Simulation summary

F3 O1 V2 [Amm2] by r2SCAN+U => theoretical least direct gap 0.59 eV
CsNa2TaS4 [Ama2] by hybrid DFT (HSE06) => theoretical least direct gap 3.83 eV
BiGaO3 [Cm] by hybrid DFT (HSE06) => theoretical least direct gap 3.93 eV
Lu1 Na3 Sb2 [I-42d] by hybrid DFT (HSE06) => theoretical least direct gap 2.27 eV
TlBiXeO2 [Cmcm] by hybrid DFT (HSE06) => theoretical least direct gap 3.32 eV
Ac3Cu3Sb4 [I-43d] by hybrid DFT (HSE06) => theoretical least direct gap 0.67 eV
La1 O3 Tl1 [P2$_1$/m] by hybrid DFT (HSE06) => theoretical least direct gap 2.82 eV
Ba2Cu2H5Br [P63/mmc] by hybrid DFT (HSE06) => theoretical least direct gap 3.28 eV
C1 Ca1 N2 Si2 [Cc] by hybrid DFT (HSE06) => theoretical least direct gap 3.62 eV
In1 K1 Sc2 Se4 [P2/m] by hybrid DFT (HSE06) => theoretical least direct gap 1.25 eV
BaCaIrH5 [P4/nmm] by hybrid DFT (HSE06) => theoretical least direct gap 1.00 eV
Hf1 O6 Zr2 [I4$_1$/amd] by hybrid DFT (HSE06) => theoretical least direct gap 5.66 eV
F6 Ir1 Li1 [R-3] by DFT (r2SCAN) => theoretical least direct gap 0.47 eV
alpha-barium pentafluoroaluminate by DFT (r2SCAN) => theoretical least direct gap 8.70 eV
Bi1 Br1 Cd1 O2 [I4mm] by hybrid DFT (HSE06) => theoretical least direct gap 2.90 eV
RbF [Pm-3m] by hybrid DFT (HSE06) => theoretical least direct gap 8.61 eV [experimental value: RbF (Fm-3m): band gap = 10.4 eV]
Ca2 Se4 Si1 [Fddd] by HSEsol => theoretical least direct gap 2.96 eV, density 3.69 g/cm³, energy above competing phases 55 meV/atom
I12 La2 Sr3 [P6/m] by hybrid DFT (HSE06) => theoretical least direct gap 3.55 eV
AgF3 [P6122] by hybrid DFT (HSE06) => theoretical least direct gap 2.30 eV
Cs2 I6 Th1 [Fm-3m] by DFT (PBE) => theoretical least direct gap 3.11 eV
B2 F2 Li2 O3 [I-4] by DFT (r2SCAN) => theoretical least direct gap 8.16 eV
Cs1 Pb1 Sb1 [Imm2] by DFT (PBEsol) => theoretical least direct gap 0.31 eV
O5 Pb1 Sr4 [P2$_1$/m] by hybrid DFT (HSE06) => theoretical least direct gap 3.89 eV
Ag5 Bi1 S4 [Cmc2$_1$] by hybrid DFT (HSE06) => theoretical least direct gap 1.32 eV